First-principles data

a-InGaZnO<sub>4</sub>, In atom (bonded to 5 O; 3.06 Å from the defect) at an O vacancy holding two H (charge +2; as one H on metal and a hydroxyl; the missing O was bonded to 3 In; nearest metals In at 2.0 Å, In at 2.1 Å, In at 2.3 Å, Zn at 3.1 Å and In at 3.2 Å)
functional: LAK on r²SCAN geometries
remark: such values missed their lab check, which had only other elements; a learned potential made the glass
¹¹⁵In quadrupole coupling C_Q (eQV_zz/h): 288 MHz